DFT results

According to PBEsol, Ni8Ag2Cu2SnSb3 (I4/mmm) (remark: doubtful: the cell and its end members may not have kept one structure) has an alloy formation enthalpy from the P4/mmm parent compounds Ni4AgCuSn2 and Ni4AgCuSb2 of 0.956 meV/atom.